## ZnAg5Mg4, (110) slab, about 9 Å thick
DFT-PBEsol results
workfunction: 4.15 eV

## CuWTi, (100) slab, about 8 Å thick (on the ordered crystal's own axes)
N12 results
workfunction: 3.50 eV

## InCu5 (100) surface (space group Cmmm, orthorhombic), 3.8 Å film
r2SCAN+SOC results
workfunction: 4.39 eV

## Zr2S3 (010) surface (space group C2/m, monoclinic), 5.4 Å film
DFT (LDA) results
workfunction: 4.68 eV

## Hf3CSb (100) surface (space group Cmcm, orthorhombic), 5.2 Å film
MS0 results
workfunction: 3.58 eV

## Ba8La (space group I4/mmm), (100) surface, 6.3 Å film
r2SCAN+SOC results
workfunction: 2.46 eV

## YbNi, (010) slab, about 10 Å thick
DFT-PBEsol results
remark: doubtful
workfunction: 3.34 eV

## Ga2Au2ScY (11-20) surface (space group P-3m1, trigonal), 6.6 Å film
HISS results
workfunction: 4.45 eV

## Sc3RhAu2 (space group P4/mmm), (110) surface, 9.3 Å film
DFT-PBEsol results
workfunction: 3.68 eV

## ZrTi4Ir (space group C2/m), (100) surface, 12.1 Å film
DFT-PBEsol results
workfunction: 3.53 eV

## Zn2IrMg2 (001) surface (space group C2/c, monoclinic), 13.2 Å film
DFT-HSE06 results
workfunction: 3.63 eV

## BaPdGe (space group P213), (001) surface, 13.5 Å film
DFT-HSE06 results
workfunction: 2.95 eV

## SnNi3 (10-10) surface (space group P63/mmc, hexagonal), 13.6 Å film
r2SCAN+rVV10 results
workfunction: 4.57 eV

## AgOF (010) surface (space group C2/m, monoclinic), 7.2 Å film
DFT (LDA) results
remark: doubtful: the cell's symmetry or starting geometry may have kept it from a lower structure
workfunction: 5.71 eV

## PdMn2Hf3 (110) surface (space group P4/mmm, tetragonal), 6.7 Å film
r2SCAN+rVV10 results
workfunction: 4.21 eV

## SnMn3, (10-10) slab, about 9 Å thick, with Ge for the outermost Sn
DFT-HSE06 results
remark: doubtful: the result may owe much to the strain of another method's geometry
workfunction: 4.21 eV

## Y2La2Ge2O (100) surface (space group I4/mmm, tetragonal), 11.3 Å film
DFT-r2SCAN results
workfunction: 2.97 eV

## ZnTa2Ti2 (010) surface (space group Fmmm, orthorhombic), 8.7 Å film
DFT-r2SCAN results
workfunction: 4.43 eV

## RuGeSi (001) surface (space group P4/nmm, tetragonal), 10.7 Å film
DFT (LDA) results
remark: doubtful
workfunction: 4.84 eV

## Ni2CoSe4 (001) surface (space group C2/m, monoclinic), 15.9 Å film
DFT-HSE06 results
workfunction: 5.26 eV

## PtZrGe (001) surface (space group Pnma, orthorhombic), 7.7 Å film
r2SCAN+SOC results
workfunction: 4.02 eV

## CrMoV2 (110) surface (space group Fm-3m, cubic), 8.4 Å film
DFT-HSE06 results
workfunction: 4.73 eV

## nickel selenide (NiSe), (0001) slab, about 8 Å thick, with S for the outermost Se
DFT-PBEsol results
workfunction: 5.11 eV

## IrPdSi2 (space group P21/m), (110) surface, 8.8 Å film
DFT-HSE06 results
workfunction: 4.77 eV